Crystal & Case & Functional & Remark & Molybdenum 3d5/2 electron binding energy below the Fermi level after calibration against a single experimental peak [eV] & ΔEB(Mo 3d5/2) relative to the substrate line [eV] \\
\hline
bare Mo(110) & surface Mo atom (bonded to 10 Mo, and to C and Al of the adsorbate; 0.1 Å above the adsorbate-free surface's top heavy atom) beside the adsorbed product of the step AlMe* → Al* + Me* (earlier: AlMe3 monomer dissociates at its bond to Me, then the fragment gives Me to the face), coverage 0.89 per nm² & RPBE ΔSCF on r2SCAN+rVV10 geometries & its lab check passed, but had no case like this; the product may have lower forms & 227.82 & -0.07 \\